Calculated properties

Q: What does HSE06 hybrid DFT give for the (11-20) surface of Hf3ZrC2N2 [R3m] (4.8 Å film) (remark: doubtful: it includes the strain energy of another functional's geometry)?
A: The surface energy per unit area is 3.59 J/m2.

Q: What does DFT-LDA give for tetragonal NpAsS(100) surface [P4/nmm] (3.8 Å slab)?
A: The E_vac − E_F is 4.49 eV.

Q: What does GAM give for the (010) surface of ZrPd2Si2 [Cmc21] (5.6 Å film)?
A: The density of states within about 0.2 eV of the Fermi energy is 0.500 states/eV per atom.

Task: estimate the PET-OMat-S (machine-learned potential) result for orthorhombic NiPt5Ge3(010) surface [Amm2] (17.3 Å slab).
Answer: surface energy per unit area 1.09 J/m2

Q: What does r2SCAN meta-GGA give for Br substituting for Se (site 3 of 5) in Pb8Sn2Se5Te5 [P1] (1 in 10)?
A: The calculated largest eigenvalue gap in the neighborhood of the Fermi level is 0.451 eV and the calculated occupied-unoccupied gap is 0.000 eV.

Q: What does HSE06 hybrid DFT give for a (100) thin film of Ga2HfY2 (thickness ≈ 14 Å, indices referred to the ordered cell, In substituted for the outermost Ga)?
A: The density of states within about 0.2 eV of the Fermi energy is 0.750 states/eV per atom.

Q: What does HSE06+BSE give for tetragonal lead oxymolybdate [I4mm]?
A: The binding energy E_bind of the lowest momentum-direct exciton is 0.995 eV, the energy of the lowest optically active exciton is 2.403 eV and the absorption edge at α = 10 μm⁻¹ is 2.255 eV.

Q: What does DFT (PBEsol) give for cubic GaYb(110) surface [Pm-3m] (12.4 Å slab)?
A: The E_vac − E_F is 3.40 eV.

Task: estimate the r2SCAN+SOC result for bismuth replacing phosphorus in cubic AlCr6P [Pm-3] (1 in every 4 substituted).
Answer: density of states within about 0.4 eV of the Fermi energy 0.699 states/eV per atom

Q: What does DFT (PBEsol) give for the (10-10) surface of Pd6InBi2 [P-62m] (6.5 Å film)?
A: The density of states within about 0.2 eV of the Fermi energy is 0.551 states/eV per atom.

Task: estimate the BLYP result for monoclinic Al6Ni3Co2Ru(100) surface [P2/m] (6.0 Å slab).
Answer: net magnetization 0.00 Bohr magnetons per atom

Q: What does r2SCAN meta-GGA give for the neutral scandium vacancy in cubic InCoRhSc [F-43m] (32-atom simulation cell)?
A: The density of states within about 0.4 eV of the Fermi energy is 0.454 states/eV per atom.

Q: What does r2SCAN meta-GGA give for gallium replacing lead (next to 3 S and 3 Se) in rhombohedral Pb4S2SeTe [R-3m] (1 in every 16 substituted)?
A: The unit-cell parameter a is 4.346 Å, the lattice constant c is 42.57 Å, the average nearest-neighbor distance at the 6-coordinate dopant site is 2.918 Å and the ΔV/V (per-atom volumes) is -0.795 %.

Task: estimate the HSE06 hybrid DFT result for a neutral copper antisite on the germanium site in monoclinic copper cadmium germanium selenide [Pc] (32-atom simulation cell) (remark: doubtful: the run may have ended in a false, metastable or unconverged electronic or spin state).
Answer: calculated largest eigenvalue gap in the neighborhood of the Fermi level 0.629 eV and calculated occupied-unoccupied gap 0.000 eV
Measurements on undoped Cu2CdGeSe4 (α, stannite type, I-42m) find a band gap of 1.2 eV.

Task: estimate the SevenNet-0 (machine-learned potential) result for monoclinic Ta2PtTe6 [C2/m] (remark: doubtful: it includes the strain energy of another functional's geometry).
Answer: heat of formation -0.38 eV atom⁻¹

Q: What does DFT (PBEsol) give for orthorhombic RhGeO4 [Cmmm]?
A: The density of states within about 0.2 eV of the Fermi energy is 0.480 states/eV per atom, the Voigt–Reuss–Hill shear modulus is 109.4 GPa, the isotropic Young's modulus in the Voigt–Reuss–Hill (VRH) scheme is 285.9 GPa, the ν_VRH is 0.307, the polycrystalline longitudinal sound velocity is 7.660 km/s and the transverse acoustic velocity v_T in polycrystalline form is 4.045 km/s.

Task: estimate the DFT (PBEsol) result for tetragonal Ir4Ti4Zr5 [I4/m].
Answer: heat of formation -0.62 eV atom⁻¹

Q: What does DFT (PBEsol) give for tetragonal CuNiCo(110) surface [P4mm] (5.2 Å slab)?
A: The surface energy per unit area is 2.50 J/m2.

Task: estimate the rev-vdW-DF2 result for monoclinic GaInAl2Te2Se2 [Pm].
Answer: effective mass of electrons 0.10 mₑ

Task: estimate the PBEsol+SOC result for trigonal PtMnBaO6 [P312].
Answer: net magnetization 0.13 Bohr magnetons per atom

Q: What does v2-sregTM give for cadmium replacing tin (9-fold site) in orthorhombic Sn3In2Ba3 [Cmcm] (x_Cd = 16.7%)?
A: The density of states within about 0.4 eV of the Fermi energy is 0.455 states/eV per atom.

Task: estimate the r2SCAN+SOC result for hexagonal SnTaSe2(11-20) surface [P63/mmc] (8.5 Å slab) (remark: doubtful: it includes the strain energy of another functional's geometry).
Answer: surface energy per unit area 0.83 J/m2

Task: estimate the PET-OMat-S (machine-learned potential) result for MgMnIn4Se8 [R3m].
Answer: heat of formation -0.60 eV atom⁻¹

Q: What does HSE06 hybrid DFT give for YLuAu6 [Pmm2]?
A: The heat of formation is -0.72 eV atom⁻¹.